First-principles data

## Ge4S3Se (space group P-1, No. 2), Cu substitutional on Ge, an ordered alloy, on the 2i site with 2 S + 1 Se neighbours at a mean 2.48 Å
HSE06 hybrid DFT results
closest copper–sulfur distance, charge state 0: 2.21 Å
magnitude of the Cu displacement from its lattice site for defect charge 0: 0.77 Å
closest copper–sulfur distance, charge state -1: 2.24 Å
magnitude of the Cu displacement from its lattice site for defect charge -1: 0.85 Å
closest copper–sulfur distance, charge state -3: 2.41 Å
magnitude of the Cu displacement from its lattice site for defect charge -3: 0.13 Å